First-principles data

r2SCAN+U predicts that La₂CoAlO₆ (R-3) has a volume of 10.9 Å³ per atom.
HSE06 + SOC predicts that p-type transport in BaSnSi₂O₆ (Cmcm) (remark: The holes are so heavy that they may hop rather than move in bands, which the calculation assumes) has a Seebeck coefficient at 600 K (doping 1e+18 per cm³) of 793 μV/K, a Seebeck coefficient at 600 K (doping 1e+19 per cm³) of 595 μV/K, a Seebeck coefficient at 600 K (doping 1e+20 per cm³) of 396 μV/K and a Seebeck coefficient at 600 K (doping 1e+21 per cm³) of 198 μV/K.
r2SCAN and r2SCAN+rVV10 gives Tl₂PbZrS₄ (C2/c) a highest polar longitudinal frequency of 317 cm-1.
r2SCAN+rVV10 predicts that Cs₂GeSe₄ (C2/m) (calculated at 300 K) has a lattice thermal conductivity within one 100 nm grain (a) of 0.39 W/(m K), a lattice thermal conductivity within one 100 nm grain (b) of 0.50 W/(m K) and a lattice thermal conductivity within one 100 nm grain (c) of 0.36 W/(m K).